Computed values

* Sc6In4AlGa (space group I4/mmm): r2SCAN heat of formation -0.55 eV per atom
* Ac₄N₂Te₃ (space group C2/m, no. 12): PBEsol heat of formation -1.53 eV per atom
* spinel Na₂WO₄: PBEsol heat of formation -2.17 eV per atom [experiment: formation enthalpy -1546.8 kJ/mol (cubic, 298 K)]
* CaPbS₂ (space group C2/m, no. 12): PET-OMAD-S (machine-learned potential) heat of formation -1.37 eV per atom
* Sc2In2O (space group R-3m): HSE06 (remark: doubtful: it includes the strain energy of another functional's geometry) heat of formation -1.36 eV per atom
* Mg₃ZnO₄ (space group P4/mmm, no. 123): r2SCAN heat of formation -2.67 eV per atom
* Ti₆ZnTe₂ (space group P6̄2m, no. 189): SG4 heat of formation -0.44 eV per atom
* Nb₂W₃Mo₄ (space group P3̄m1, no. 164): PET-MAD-S 1.6 (machine-learned potential) heat of formation -0.07 eV per atom
* InAu₂ZnAl (space group P3m1, no. 156): LDA heat of formation -0.19 eV per atom
* Hf4Ga2CN (space group P-3m1): r2SCAN heat of formation -1.04 eV per atom
* La2AlTe (space group P4/mmm): TM heat of formation -0.85 eV per atom
* RuAl₅ (space group I4/mcm, no. 140): PBEsol heat of formation -0.31 eV per atom
* Ag₂In₂Zr₂Te₅Se (space group Pm, no. 6): PBEsol heat of formation -0.54 eV per atom
* W₂S₃Se (space group P3m1, no. 156): rev-vdW-DF2 heat of formation -0.87 eV per atom
* ZnNiP (space group I4/mmm, no. 139): LDA heat of formation -0.41 eV per atom
* chalcopyrite AgInS2 (space group I-42d): HSE06 heat of formation -0.55 eV per atom
* TiTa₅C₆ (space group P3̄m1, no. 164): PET-OMat-S (machine-learned potential) heat of formation -0.70 eV per atom
* Sc3TiAu4 (space group P4/mmm): PBEsol heat of formation -0.70 eV per atom
* SrMgGa₄ (space group P6̄m2, no. 187): PET-OMAD-S (machine-learned potential) heat of formation -0.35 eV per atom
* CuIn₃P₂S₂ (space group P4̄m2, no. 115): SevenNet-l3i5 (machine-learned potential) heat of formation -0.36 eV per atom
* Gd₃GaO₆ (space group Cm, no. 8): PBEsol heat of formation -2.98 eV per atom
* Ga₄NP₂As (space group P4̄m2, no. 115): r2SCAN heat of formation -0.36 eV per atom
* Sb3ScSe2S2Te2 (space group Cm): r2SCAN+D3(BJ) heat of formation -0.69 eV per atom
* SnB₂O₃Br₂ (space group P31m, no. 157): LDA (remark: doubtful: it includes the strain energy of another functional's geometry) heat of formation -1.65 eV per atom
* Li₃H₂F (space group Immm, no. 71): HSE06 heat of formation -1.30 eV per atom
* inverse Heusler Ti₂CoSi: PBEsol heat of formation -0.41 eV per atom
* TiTa₂Ge₂Si₄ (space group C222, no. 21): LDA (remark: doubtful: it includes the strain energy of another functional's geometry) heat of formation -0.53 eV per atom
* ZrTeHBr (space group R3m, no. 160): rVV10 heat of formation -1.06 eV per atom
* D019 MoIr₃: HSE06 heat of formation -0.39 eV per atom
* Y₃Ni₂Au (space group P4/mmm, no. 123): r2SCAN heat of formation -0.52 eV per atom
* BeHg₂TeSe₂ (space group Cmc2₁, no. 36): HSE06 heat of formation -0.43 eV per atom
* VGe₂ (space group I4/mmm, no. 139): SevenNet-0 (machine-learned potential) heat of formation -0.13 eV per atom